DFT results

At the DFT-HSE06 level, tetragonal Rb4ScCr2F12 (space group No. 109) shows a volume of 16.4 Å³ per atom.

At the DFT-r2SCAN level, EuB2O3F2 (space group P21/c) shows an energy of formation of -3.13 eV per atom.

According to DFT-HSE06, monoclinic Lu4N2S3 (space group No. 12) has a calculated band gap of 2.39 eV.

At the DFT-r2SCAN level, monoclinic LiInS2 (space group No. 6) shows an electronic permittivity by r2SCAN of 4.69.

According to DFT-r2SCAN, tetragonal MnFeIrO6 (space group No. 102) has a volume of 10.0 Å³ per atom.

At the PBE0 level, SrCa2WO6 (space group Pc) shows a net moment of 0.00 μB per atom.

At the DFT-r2SCAN level, hexagonal CsCu3O2 (space group No. 194) shows an energy of formation of -0.81 eV per atom.

At the r²SCAN+rVV10 level, tetragonal TlCuBr2 (space group No. 122) shows a density of 6.64 g/cm³ and a cohesive energy of 2.98 eV/atom.

At the DFT-PBE level, La2Ce5O10Te2 (space group I4/mmm) shows a largest atomic moment of 0.46 μB, a magnetisation of 0.07 T, a size of the spin polarisation at Fermi level of 100 % and a lead of parallel spins over the best other order of 5 meV per magnetic atom.

At the r²SCAN+D4 level, LiGeI3 (space group R3m) shows an exfoliation energy of 12.0 meV/Å².

According to DD-RSH-CAM with spin-orbit coupling, rhombohedral BaSrPBr (space group No. 160) has a calculated excess of the least direct gap over the band gap by DD-RSH-CAM of 0.05 eV.

According to DFT-HSE06, Cs3Sb2Te3 (space group R3) has a calculated band gap of 2.07 eV.

According to DFT-HSE06, orthorhombic K3Cu2O4 (space group No. 63) has a net moment of 0.00 μB per atom.

At the DFT-PBE level, trigonal K6Te5 (space group No. 157) shows an energy of formation of -0.86 eV per atom.

At the GW (G0W0 from r²SCAN) level, cubic Ca2NH (space group No. 227) shows a calculated band gap of 2.88 eV.

According to DFT-HSE06, monoclinic KMn2Se3 (space group No. 12) has a calculated band gap of 2.26 eV.

At the PBEsol+DMFT at 600 K with a fixed double counting level, TiMnP (space group Pnma) (double counting: fixed, kelvin: 600) shows a magnetic ions' share of the states at the poorer edge of the gap by DMFT, taken as 0 if there is no gap or a wide band sets it of 0.0 % and a mean lasting moment of the Mn atoms by DMFT of 1.5 μB.

According to DFT-r2SCAN, tetragonal Fe10N9 (space group No. 115) has an energy of formation of -0.07 eV per atom.

At the DFT-r2SCAN level, MnB4O7 (space group Cmcm) shows a net moment of 0.00 μB per atom.

According to DFT-HSE06, monoclinic La2CuAuSe4 (space group No. 13) has a calculated band gap of 1.79 eV.

At the DFT-r2SCAN level, cubic K3ReH6 (space group No. 225) shows a spin polarisation of a current along its best direction of 0.0 %, a largest altermagnetic splitting of 0.00 eV and a mean altermagnetic splitting of 0.000 eV.

At the DFT-r2SCAN level, monoclinic Cs3CuAg2P2 (space group No. 12) shows a density of 4.98 g/cm³, an energy above competing phases of -1 meV/atom and a cohesive energy of 2.71 eV/atom.

According to DFT-r2SCAN, hexagonal LaPt2Sn (space group No. 194) has a density of 12.11 g/cm³, an energy above competing phases of 54 meV/atom, a cohesive energy of 5.65 eV/atom and a states at Fermi level of 0.50 per eV per atom.

According to r²SCAN+rVV10, hexagonal ordered Rb0.5K0.5Te (space group No. 189) has a volume of 44.4 Å³ per atom.

According to DFT-r2SCAN, KAlW2O8 (space group P-3m1) has a net moment of 0.00 μB per atom.

At the DFT-r2SCAN level, Mo5RuH5 (space group P3m1) shows a volume of 9.2 Å³ per atom.

According to DFT-r2SCAN, tetragonal Mg2SnS4 (space group No. 82) has a net moment of 0.00 μB per atom.

According to HSEsol, half-Heusler LiMgBi (space group F-43m) has a volume of 25.4 Å³ per atom.

According to DFT-r2SCAN, cubic ThMgCo4 (space group No. 216) has a density of 9.14 g/cm³, a cohesive energy of 4.43 eV/atom and a states at Fermi level of 1.425 per eV per atom.

At the DFT-r2SCAN level, hexagonal CrTaN2 (space group No. 194) shows a largest atomic moment of 2.23 μB, a magnetisation of 0.00 T, a size of the spin polarisation at Fermi level of 0.0 % and a lead of parallel spins over the best other order of -194 meV per magnetic atom.

At the DFT-r2SCAN level, rhombohedral NaCo3CrS5 (space group No. 160) shows a net moment of 0.00 μB per atom.

At the DFT-PBE level, orthorhombic LaScSe3 (space group No. 62) shows a volume of 26.1 Å³ per atom.